Simulation summary

polar orthorhombic (Pca21) HfO2 with Ta on 12.5% of the cation sites and compensating vacancies on 3.12% of the cation sites, stress-free, one quasi-random Hf27Ta4O64 cell | DFT-PBEsol | mean strain-clamped static permittivity, electronic plus ionic 24.3 | ε11^S (static, a = long axis) 21.3 | κ along b (static, fixed strain) 27.0 | static relative permittivity εr along the polar c-axis at constant strain 24.5
rutile-structured TiO2 with 2 aluminum substituted for titanium and 1 missing oxygen atom per 8 formula units, most stable candidate in the search, +1% biaxially strained (001) layer with Cm symmetry, rutile prototype axes with b ≥ a, monodomain at 0 K with no strain relaxation | DFT-PBEsol (remark: the same calculation in r2SCAN+rVV10 missed its lab check; undoped rutile TiO2 comes out much too soft) | average total (electronic + ionic) dielectric constant 46.4 | static out-of-plane permittivity 81.8 | εa(0) 28.6 | static dielectric constant along b 28.6 | c-axis static κ 81.9
monoclinic HfO2 of space group P21/c doped with Ta at a 12.5% cation-site fraction and N at a 6.25% anion-site fraction, stress-free, Hf28Ta4O60N4 SQS supercell, one configuration | DFT-PBEsol | mean strain-clamped static permittivity, electronic plus ionic 19.7 | smallest principal value of εr^S (static) 16.0 | intermediate principal low-frequency dielectric constant at constant strain, ionic plus electronic 21.3 | maximum principal static dielectric constant, strain-clamped 21.9
polar orthorhombic ZrO2 whose cation sites are 3.12% La and 3.12% Al, with 1.56% of the O sites vacant to compensate, stress-free, Zr30LaAlO63 SQS supercell, one configuration | DFT-PBEsol | mean strain-clamped static permittivity, electronic plus ionic 26.5 | ε11^S (static, a = long axis) 23.4 | κ along b (static, fixed strain) 27.7 | static relative permittivity εr along the polar c-axis at constant strain 28.4
Hf0.5Zr0.5O2 (polar orthorhombic Pca2₁) doped with Zn on 6.25% of the cation sublattice and charge-balanced by vacancies on 3.12% of O sites, stress-free, Hf15Zr15Zn2O62 SQS supercell, one configuration | DFT-r2SCAN | mean strain-clamped static permittivity, electronic plus ionic 24.0 | ε11^S (static, a = long axis) 20.6 | κ along b (static, fixed strain) 24.7 | static relative permittivity εr along the polar c-axis at constant strain 26.5
rutile TiO2 with 3 Ga for Ti and 3 Ta for Ti in 8 formula units, one quasi-random cell, stress-free, space group Imm2, the ideal rutile cell's axes a ≤ b, single domain at 0 K and fixed strain | DFT-PBEsol (remark: the same calculation in r2SCAN+rVV10 missed its lab check; a very soft mode makes the permittivity uncertain along one axis; the cell is polar, so this may be a frozen ferroelectric's response; its symmetry isn't settled; undoped rutile TiO2 comes out much too soft) | average total (electronic + ionic) dielectric constant 72.6 | εa(0) 92.4 | static dielectric constant along b 92.4 | c-axis static κ 33.0
monoclinic P21/c HfO2 with 3.12% Sn substitution on the cation sublattice and 3.12% uncompensated vacancies on the O sublattice, stress-free, Hf31SnO62 SQS supercell, one configuration | DFT (LDA) (remark: not checked against measurements) | mean strain-clamped static permittivity, electronic plus ionic 17.8 | mean optical dielectric constant 5.24 | smallest principal value of εr^S (static) 14.8 | intermediate principal low-frequency dielectric constant at constant strain, ionic plus electronic 18.6 | maximum principal static dielectric constant, strain-clamped 20.0
anatase TiO2 with 1 Ga for Ti and 1 P for Ti in 16 formula units, lowest arrangement found, stress-free, space group P1, the ideal anatase cell's axes a ≤ b, single domain at 0 K and fixed strain | DFT (LDA) (remark: the same calculation in r2SCAN+rVV10 missed its lab check; the cell is polar, so this may be a frozen ferroelectric's response) | average total (electronic + ionic) dielectric constant 36.8 | εa(0) 45.5 | static dielectric constant along b 42.4 | c-axis static κ 22.3
Hf0.5Zr0.5O2 (polar orthorhombic Pca2₁) doped with Y on 6.25% of the cation sublattice and charge-balanced by vacancies on 1.56% of O sites, (001) epitaxial film, -3% biaxial strain, alloy modeled by one Hf15Zr15Y2O63 SQS | r2SCAN+rVV10 (remark: not checked against measurements) | mean strain-clamped static permittivity, electronic plus ionic 21.3 | clamped out-of-plane dielectric constant of the film (static) 24.5 | mean optical dielectric constant 4.84 | ε11^S (static, a = long axis) 18.1 | κ along b (static, fixed strain) 21.2 | static relative permittivity εr along the polar c-axis at constant strain 24.5
polar orthorhombic (Pca21) HfO2 with Y on 6.25% of the cation sites and compensating vacancies on 1.56% of the O sites, (001) film at +3% biaxial strain, one quasi-random Hf30Y2O63 cell | DFT (LDA) (remark: not checked against measurements) | mean strain-clamped static permittivity, electronic plus ionic 24.7 | clamped out-of-plane dielectric constant of the film (static) 24.6 | mean optical dielectric constant 5.07 | ε11^S (static, a = long axis) 21.0 | κ along b (static, fixed strain) 28.3 | static relative permittivity εr along the polar c-axis at constant strain 24.6
rutile TiO2 with 2 Si for Ti in 8 formula units, one quasi-random cell, stress-free, space group Cm, the ideal rutile cell's axes a ≤ b, single domain at 0 K and fixed strain | DFT-PBEsol (remark: the same calculation in r2SCAN+rVV10 missed its lab check; a very soft mode makes the permittivity uncertain along one axis; the cell is polar, so this may be a frozen ferroelectric's response; undoped rutile TiO2 comes out much too soft) | average total (electronic + ionic) dielectric constant 225 | εa(0) 310 | static dielectric constant along b 310 | c-axis static κ 53.7
Tm-substituted m-phase HfO2 (P21/c) with a Tm cation fraction of 12.5% and a compensating O-vacancy fraction of 3.12%, stress-free, Hf28Tm4O62 SQS supercell, one configuration | DFT-PBEsol | mean strain-clamped static permittivity, electronic plus ionic 17.8 | smallest principal value of εr^S (static) 15.4 | intermediate principal low-frequency dielectric constant at constant strain, ionic plus electronic 18.2 | maximum principal static dielectric constant, strain-clamped 19.9
monoclinic P21/c Hf0.5Zr0.5O2 with 3.12% Si substitution on the cation sublattice and 1.56% uncompensated vacancies on the O sublattice, stress-free, Zr16Hf15SiO63 SQS supercell, one configuration | r2SCAN+rVV10 (remark: not checked against measurements) | mean strain-clamped static permittivity, electronic plus ionic 18.4 | mean optical dielectric constant 4.91 | smallest principal value of εr^S (static) 15.1 | intermediate principal low-frequency dielectric constant at constant strain, ionic plus electronic 19.0 | maximum principal static dielectric constant, strain-clamped 21.0
Ce-doped polar orthorhombic Hf0.5Zr0.5O2 (Pca2₁) with Ce on 6.25% of cation sites, (001) epitaxial film, -2% biaxial strain, alloy modeled by one Hf15Zr15Ce2O64 SQS | r2SCAN+rVV10 (remark: not checked against measurements) | mean strain-clamped static permittivity, electronic plus ionic 22.6 | clamped out-of-plane dielectric constant of the film (static) 24.7 | mean optical dielectric constant 5.04 | ε11^S (static, a = long axis) 19.7 | κ along b (static, fixed strain) 23.4 | static relative permittivity εr along the polar c-axis at constant strain 24.7
rutile-structured TiO2 with 2 scandium substituted for titanium and 1 missing oxygen atom per 8 formula units, min-energy config. found, (001) film, -2% biaxial strain, SG Imm2, ideal rutile axes, a ≤ b, monodomain, 0 K, const. strain | DFT (LDA) (remark: the same calculation in r2SCAN+rVV10 missed its lab check; undoped rutile TiO2 comes out much too soft) | average total (electronic + ionic) dielectric constant 37.6 | static out-of-plane permittivity 41.2 | εa(0) 35.8 | static dielectric constant along b 35.8 | c-axis static κ 41.2
tetragonal (P42/nmc) phase of Hf0.5Zr0.5O2 doped with Ca on 3.12% of cation sites, with 1.56% of the O sites vacant for charge compensation, stress-free, Zr16Hf15CaO63 SQS supercell, one configuration | DFT-HSE06 (remark: the same calculation in r2SCAN+rVV10 missed its lab check) | mean strain-clamped static permittivity, electronic plus ionic 59.1 | smallest principal value of εr^S (static) 19.9 | intermediate principal low-frequency dielectric constant at constant strain, ionic plus electronic 71.9 | maximum principal static dielectric constant, strain-clamped 85.6
tetragonal (P42/nmc) Hf0.5Zr0.5O2 with Si on 6.25% of the cation sites, clamped to the polar phase's (111) plane at 0% biaxial strain, in its own lowest orientation, one quasi-random Hf15Zr15Si2O64 cell | r2SCAN+rVV10 (remark: this method missed its lab check; the tetragonal cell is distorted, and is tetragonal only on average) | mean strain-clamped static permittivity, electronic plus ionic 34.8 | static relative permittivity perpendicular to the film plane, strain held fixed, 4-fold axis inclined about 55° to the normal 35.2 | smallest principal value of εr^S (static) 18.7 | intermediate principal low-frequency dielectric constant at constant strain, ionic plus electronic 42.2 | maximum principal static dielectric constant, strain-clamped 43.4
monoclinic (P21/c) ZrO2 with Al on 6.25% of the cation sites, Sc on 6.25% of the cation sites and compensating vacancies on 3.12% of the O sites, stress-free, one quasi-random Zr28Al2Sc2O62 cell | r2SCAN+rVV10 | mean strain-clamped static permittivity, electronic plus ionic 19.9 | smallest principal value of εr^S (static) 16.7 | intermediate principal low-frequency dielectric constant at constant strain, ionic plus electronic 20.3 | maximum principal static dielectric constant, strain-clamped 22.5
monoclinic (P21/c) Hf0.5Zr0.5O2 with Gd on 12.5% of the cation sites and compensating vacancies on 3.12% of the O sites, clamped to the polar phase's (111) plane at +2% biaxial strain, in its own lowest orientation, one quasi-random Hf14Zr14Gd4O62 cell | DFT (LDA) (remark: not checked against measurements) | mean strain-clamped static permittivity, electronic plus ionic 19.3 | static permittivity normal to the film at fixed strain, with its long axis at about 55° to the film's normal, its twofold axis at about 55° to the film's normal and the normal within its obtuse angle 19.5 | mean optical dielectric constant 5.15 | smallest principal value of εr^S (static) 17.0 | intermediate principal low-frequency dielectric constant at constant strain, ionic plus electronic 19.9 | maximum principal static dielectric constant, strain-clamped 20.9
SrTiO3 perovskite, (111) film at +1% biaxial strain, space group Cc, pseudocubic axes a ≤ b ≤ c, single domain at 0 K and fixed strain | DFT (LDA) (remark: the same calculation in r2SCAN+rVV10 missed its lab check; a very soft mode makes the permittivity uncertain normal to the film; functionals disagree over twofold along one direction; functionals disagree on how polar it is; the cell is polar, so this may be a frozen ferroelectric's response; omits the quantum motion that keeps real SrTiO3 non-polar) | average total (electronic + ionic) dielectric constant 910 | static out-of-plane permittivity 1210 | εa(0) 1160 | static dielectric constant along b 790 | c-axis static κ 790
m-phase Hf0.5Zr0.5O2 (P21/c) containing scandium at 6.25% and tantalum at 6.25% of all cations, stress-free, Hf14Zr14Sc2Ta2O64 SQS supercell, one configuration | DFT (LDA) | mean strain-clamped static permittivity, electronic plus ionic 18.8 | smallest principal value of εr^S (static) 15.3 | intermediate principal low-frequency dielectric constant at constant strain, ionic plus electronic 19.6 | maximum principal static dielectric constant, strain-clamped 21.6
rutile-structured TiO2 with 2 aluminum substituted for titanium and 1 missing oxygen atom per 16 formula units, lowest arrangement found, (100) film at 0% biaxial strain, space group Fmm2, the ideal rutile cell's axes, single domain at 0 K and fixed strain | r2SCAN+rVV10 with PBEsol's Born charges and ε∞ (remark: this method missed its lab check; functionals give different space groups; the cell is polar, so this may be a frozen ferroelectric's response; undoped rutile TiO2 comes out much too soft) | average total (electronic + ionic) dielectric constant 381 | static out-of-plane permittivity 94.9 | εa(0) 95.5 | static dielectric constant along b 95.5 | c-axis static κ 950
polar orthorhombic (Pca21) Hf0.5Zr0.5O2 with Y on 12.5% of the cation sites and Ta on 12.5% of the cation sites, stress-free, one quasi-random Hf12Zr12Y4Ta4O64 cell | DFT-PBEsol | mean strain-clamped static permittivity, electronic plus ionic 25.4 | ε11^S (static, a = long axis) 22.2 | κ along b (static, fixed strain) 28.3 | static relative permittivity εr along the polar c-axis at constant strain 25.8
SrO/BaO superlattice (rock salt, (001) orientation), 2 and 1 cation planes in turn, stress-free, space group I4/mmm, pseudocubic axes a ≤ b, single domain at 0 K and fixed strain | DFT-PBEsol (remark: not checked against measurements) | average total (electronic + ionic) dielectric constant 42.8 | out-of-plane static dielectric constant 61.6 | εa(0) 33.3 | static dielectric constant along b 33.3 | c-axis static κ 61.6